Simulation summary

compound	space group	method	result
monoclinic ordered Sr2OI0.5Br1.5	Cm	WC	average electron effective mass 0.32 m_0
hexagonal Sc2TiB6 (scandium titanium boride)	P6/mmm	DFT (PBEsol)	volume 9.3 Å³/atom
cubic Pt7Au intermetallic	Fm-3m	hybrid DFT (HSE06)	bulk modulus B0 258 GPa
In2Ga4N4SbAs	C2	PET-OMat-S (machine-learned potential)	E_f -0.08 eV atom⁻¹